α-PbF2 (Pnma) | r2SCAN meta-GGA | elastic constant (C11): 79.0 GPa | elastic constant (C12): 39.5 GPa | elastic constant (C13): 31.8 GPa | elastic constant (C22): 91.1 GPa | elastic constant (C23): 38.1 GPa | elastic constant (C33): 79.9 GPa
lithium uranium oxide (Li₄UO₅) (I4/m, tetragonal) | r2SCAN meta-GGA | mean Bader charge (Li): 0.90 e | mean Bader charge (U): 2.91 e | mean Bader charge (O): -1.30 e